When the nitrogen–lanthanum complex (N_O–La_Zr) in monoclinic ZrO2 (charge +1, spin 1/2, on the O site with 3 Zr at a mean 2.09 Å, about C1 symmetry, nucleus: Zr with 7 O at 2.06 to 2.33 Å, 3.22 Å from the atom with the most spin) is calculated with PBEsol on HSE06 geometries (remark: the isotropic part lacks core polarization), the axial ⁹¹Zr hyperfine coupling b (A∥ = a + 2b) is -2.26 MHz. When Y on Hf's site next to interstitial H in HfZrO4 in Pc (polar orthorhombic phase, Hf and Zr in alternate (001) planes, charge +1, spin 1/2, about C1 symmetry, nucleus: Zr with 7 O at 2.09 to 2.27 Å, 2.11 Å from the atom with the most spin) is calculated with PBEsol on HSE06 geometries (remark: the isotropic part lacks core polarization), the axial ⁹¹Zr hyperfine coupling b (A∥ = a + 2b) is 0.21 MHz.